First-principles data

When brannerite-type ZnV2O6 (C2/m) is calculated with DFT-PBEsol, the hole effective mass (harmonic mean over directions) is 1.208 m₀.
We ran TASK on InBN2 (R3m) and found that its hole effective mass (harmonic mean over directions) is 0.417 m₀.
When InSiO3 (P-31m) is calculated with DFT (LDA), the hole effective mass (harmonic mean over directions) is 1.009 m₀.
We ran DFT-PBEsol on Mg2HgZnS4 (I-42m) (sheared by +0.75% between the [100] and [001] axes) and found that its hole effective mass (harmonic mean over directions) is 0.434 m₀, its E(ε) − E(0) is 0.114 meV/atom and its shear component of the stress tensor is 0.217 GPa.
When P4SeO7 (P-1) (under 4 GPa) is calculated with TASK, the hole effective mass (harmonic mean over directions) is 2.179 m₀.
When Al7As4Sb3 (R3) (+1.6% uniaxial strain along [0001]) is calculated with DFT-PBEsol, the hole effective mass (harmonic mean over directions) is 0.207 m₀, the E(ε) − E(0) is 2.130 meV/atom and the uniaxial stress (tension positive) is 1.712 GPa.
When C3H5AuClN (P2_1/m) is calculated with HLE17, the hole effective mass (harmonic mean over directions) is 3.912 m₀.
When Hf2N2Se (P6_3/mmc) (ε_biax = +1.6% in the (0001) plane) is calculated with MS0, the hole effective mass (harmonic mean over directions) is 0.419 m₀, the E(ε) − E(0) is 7.504 meV/atom and the average in-plane normal stress (+ tensile, − compressive) is 5.397 GPa.